Calculated properties

crystal & system & method & remark & ε(-1/-3) − E_VBM, GaAs [eV] \\
\hline
arsenic vacancy near the interface between Al2O3 and Ga-terminated GaAs(001) & 1.7 Å into the GaAs from interface 1, the upper cation-terminated (001) face of GaAs against Al2O3, at a site bonded to 4 Ga & HISS & one site in one model; the defect moves or rebonds away from this site; includes a wider rearrangement of the stack; not converged with the cell's size; the same calculation in HSE06 missed its lab check & 1.22 \\